A neutral W vacancy in TaWS3Te (P3m1) (24-atom cell, from the pure elements) was studied in optB88-vdW, where its formation energy equals 2.66 eV.
Within PET-OMat-S (machine-learned potential), a neutral vacancy on the Pt sublattice in YPtCu₄ (F-43m) (relative to the pure elements, supercell of 24 atoms) is found to have a formation energy of 2.25 eV.
A neutral Cu interstitial defect in tellurium-I (relative to the pure elements, supercell of 27 atoms) was studied in PET-OMAD-S (machine-learned potential) (remark: doubtful: it includes the strain energy of another functional's geometry), where its formation energy equals 0.73 eV.
A neutral Sb-on-Fe antisite defect in half-Heusler niobium iron antimonide (relative to the pure elements, supercell of 24 atoms) was studied in GGA-PBEsol, where its formation energy equals 8.04 eV.
Within PBE+D3(BJ), a neutral Te-on-Se antisite defect in ZrSeTe (P-6m2) (relative to the pure elements, supercell of 24 atoms) is found to have a formation energy of 0.62 eV.
Within r2SCAN+rVV10, a neutral vacancy on the Ta sublattice in TaMoS₄ (P-6m2) (+1% biaxial (0001) strain, 24-atom supercell, elemental reference states) (remark: doubtful: it includes the strain energy of another functional's geometry) is found to have a formation energy of 5.73 eV.
Within SevenNet-0 (machine-learned potential), a neutral vacancy on the O sublattice (site 8 of 8) in Zn₃Al₂SnO₈ (Cm) (relative to the pure elements, supercell of 28 atoms) is found to have a formation energy of 4.57 eV.
Within r2SCAN+D3(BJ)-ATM, a neutral O vacancy in a sheet of Tl2O (36-atom cell, O-rich) (remark: doubtful: it includes the strain energy of another functional's geometry) is found to have a formation energy of 2.61 eV.